Within optPBE-vdW, a neutral Ar interstitial in Ba3Ga2Si2 [Immm] (35-atom cell, from the pure elements) (remark: doubtful: it includes the strain energy of another functional's geometry) is found to have a formation energy of 2.36 eV. A neutral vacancy on the Al sublattice (VAl) (next to 11 Al and 1 In) in Al8In [I4/mmm, tetragonal] (27-atom supercell, Al-rich conditions) was studied in HSE06 (remark: doubtful: it includes the strain energy of another functional's geometry), where its formation energy equals 0.33 eV. Within SevenNet-l3i5 (machine-learned potential), a neutral vacancy on the Ca sublattice (VCa) in CaCl3Li [R3c, rhombohedral] (40 atoms per supercell, pure elements as reference) is found to have a formation energy of 7.79 eV. Within PBEsol, a neutral vacancy on the Y sublattice (VY) in H6KRuY [F-43m, cubic] (72 atoms per supercell, pure elements as reference) is found to have a formation energy of 6.49 eV.